Computed values

HSE06 predicts that Sc2Pd5Au5 (C2/m) has a density of states N(E) averaged over approximately EF ± 0.4 eV of 0.248 states/eV per atom.
PET-MAD-S 1.6+D3(BJ) (machine-learned potential) gives RbAlS2 (C2/c) a GH of 10.65 GPa, a Hill-averaged Young's modulus of 27.08 GPa, a Poisson's ratio (Hill) of 0.271, a longitudinal sound velocity vl (polycrystalline) of 3.572 km/s, a transverse acoustic velocity vT in polycrystalline form of 2.002 km/s and an elastic Debye temperature θD of 219.6 K.
PBEsol predicts that Cr substituting for W in WZn6 (Fm-3m) (1 in 4) has a spin polarization P close to the Fermi level of -37.99 % and a maximum spin magnetic moment on a single atom of 1.782 Bohr magnetons.
HSE06 predicts that NaIBr2 (P63/mmc) has a computed largest Eg near the Fermi energy of 2.200 eV and a computed ε(lowest unoccupied) − ε(highest occupied) of 2.200 eV.